Computed values

At the r²SCAN level, Ag4Mg3 [I4/mmm] shows a real part of the dielectric function at 633 nm of -16 and an optical dielectric constant (imaginary part, 633 nm) of 5.2. According to r2SCAN+U, BaNiO6Se2 [C2/c] has an elastic modulus c11 of 69.6 GPa, an elastic modulus c12 of 32.7 GPa, an elastic modulus c13 of 39.3 GPa, an elastic modulus c22 of 80.1 GPa, an elastic modulus c23 of 46.7 GPa and an elastic modulus c33 of 102 GPa.